With DFT (r2SCAN), we obtain for Ca₄DyO(BO₃)₃ (space group Cm, monoclinic) an elastic constant (C44) of 28.2 GPa, an elastic constant (C55) of 47.0 GPa, an elastic constant (C66) of 55.7 GPa, an elastic constant (C15) of 5.4 GPa, an elastic constant (C25) of 0.7 GPa and an elastic constant (C35) of 4.5 GPa.
Calculations on holes in scandium copper silicide (ScCuSi) (space group P-62m, hexagonal) with r2SCAN + SOC (remark: The undoped crystal's own electrons and holes change the coefficient by 10 μV/K or more up to 10²¹ per cm³ at 300 K, up to 10²¹ at 600 K and up to 10²¹ at 900 K, and the second set's often at heavier doping and lower temperature too. Those values, of which some even have their sign reversed, hang on the overlap, and on giving electrons and holes the same relaxation time. r2SCAN can close a real gap. HSE06 gives these bands no gap) yield a Seebeck coefficient at 300 K (doping 1e+18 per cm³) of -8 μV/K, a Seebeck coefficient at 300 K (doping 1e+19 per cm³) of -8 μV/K, a Seebeck coefficient at 300 K (doping 1e+20 per cm³) of -9 μV/K and a Seebeck coefficient at 300 K (doping 1e+21 per cm³) of -9 μV/K.
With hybrid DFT (HSE06), we obtain for strontium indium ruthenium oxide (Sr₂InRuO₆) (space group P2₁/c, monoclinic) an electronic permittivity of 5.04, a refractive index of 2.25, a birefringence of 0.010, a reflectance below the gap of 0.147 and an electronic polarisability of 17.9 Å³ per formula unit.
Calculations on holes in thulium oxysulfide (space group P-3m1, trigonal) with hybrid DFT (HSE06) yield a Seebeck coefficient at 300 K (doping 1e+18 per cm³) of 617 μV/K, a Seebeck coefficient at 300 K (doping 1e+19 per cm³) of 419 μV/K, a Seebeck coefficient at 300 K (doping 1e+20 per cm³) of 226 μV/K and a Seebeck coefficient at 300 K (doping 1e+21 per cm³) of 57 μV/K.
With r2SCAN+rVV10, we obtain for spinel Dy₂CdS₄ (at 600 K) a lattice thermal conductivity of 2.6 W/(m K), an isotopically pure lattice thermal conductivity of 2.6 W/(m K), a lattice thermal conductivity in 100 nm grains of 1.5 W/(m K), a lattice thermal diffusivity of 1.6 mm²/s, an isochoric heat capacity of 1.62 MJ/(m³ K) and a heat capacity weighted anharmonic linewidth percent of frequency of 3.9.
With DFT (r2SCAN), we obtain for manganese aluminum chromium sulfide (Mn₂AlCr₃S₈) (space group R-3m, rhombohedral) (at 600 K) a frequency below which heat is carried in 100 nm grains (50%) of 81 cm-1 and a frequency below which heat is carried in 100 nm grains (90%) of 195 cm-1.
Calculations on barium indium tantalate (space group Fm-3m, cubic) with DFT (r2SCAN) yield a band gap's slope at 300 K (by vibrations at a fixed lattice) of -0.78 meV/K, a band gap's zero point shift (by vibrations at a fixed lattice) of -572 meV and a band gap's shift at 300 K (by vibrations at a fixed lattice) of -702 meV.
Calculations on ilmenite-type NiMnO3 (space group R-3) (at 600 K) with r2SCAN+U yield a cubic forces at classical thermal displacements percent of harmonic of 18, a four phonon percent of heat carrying phonons scattering of 7 and a tunnelling percent of conductivity of 4.